Simulation summary

CaGaF5 (space group C2/c) was studied in HSE06+D3, where its total magnetic moment per atom equals 0.00 μB/atom.
NdGd(BO<sub>3</sub>)<sub>2</sub> (space group P2<sub>1</sub>/m, no. 11) was studied in r2SCAN (remark: 4f moments left out; the magnetic order is undecided), where its total magnetic moment per atom equals 0.00 μB/atom.